Simulation summary

Formula; Space group; Method; Remark; Directional harmonic mean hole mass ⟨1/mh*⟩⁻¹ [m0]
Sn2GeSe6; P-31m; DFT (LDA); doubtful: the gap is so narrow that the bands may be inverted; 0.378
AlB5P6; P-62m; rVV10; -; 0.687